cubic ScPd3(100)/monoclinic Rb2PaF7(11-1) stack
functional: r2SCAN+rVV10
remark: this method failed a lab check: work of separation
work of separation: 0.801 J/m²

cubic Ti3AlC(110)/cubic HfMo2(110) stack
functional: r2SCAN+rVV10
work of separation: 5.22 J/m²
shortest distance across: 2.61 Å
contact potential: -0.511 eV

tetragonal KrF2(101)/cubic CsCl(110) stack, lattice match 3
functional: r2SCAN+rVV10
work of separation: 0.223 J/m²
shortest distance across: 2.35 Å
interface dipole: 0.951 eV

cubic YB6(111)/tetragonal YPO4(110) stack
functional: r2SCAN+rVV10
remark: this method failed a lab check: work of separation
work of separation: 1.09 J/m²

cubic ZrC(100)/cubic Au(100) stack
functional: r2SCAN+rVV10
work of separation: 2.30 J/m²
shortest distance across: 2.17 Å
contact potential: -1.09 eV

tetragonal Sn(100)/trigonal Ge3N4(10-10) stack
functional: r2SCAN+rVV10
remark: this method failed a lab check: work of separation
work of separation: 1.78 J/m²

cubic Ta(110)/cubic AuZn(110) stack
functional: r2SCAN+rVV10
work of separation: 3.88 J/m²
shortest distance across: 2.69 Å
contact potential: -0.0306 eV

Nb(110)/MgO(001) (rock salt structure)
functional: r2SCAN+rVV10
remark: this method failed a lab check: a work of adhesion's change between two substrates
work of separation: 0.830 J/m²
work of adhesion (at most twice the metal's surface energy): 0.829 J/m²
contact angle: 132 degrees

orthorhombic TaB(010)/trigonal Ge2Sb2Te5(0001) stack
functional: r2SCAN+rVV10
remark: this method failed a lab check: work of separation
work of separation: 2.90 J/m²

bilayer Na2Hf(OH)6
functional: r2SCAN+rVV10
work of separation: 0.449 J/m²
shear stiffness: 53.5 GPa/nm
gap between the layers' outermost nuclei: 0.483 Å

Pnma CaZrO3(001) on Fm-3m PbTe(110), fit 2
functional: r2SCAN+rVV10
work of separation: 0.513 J/m²
shortest distance across: 2.51 Å
interface dipole: -0.430 eV

tetragonal ZnGeP2(110)/cubic KBr(110) stack
functional: r2SCAN+rVV10
work of separation: 0.282 J/m²
shortest distance across: 2.48 Å
interface dipole: 1.50 eV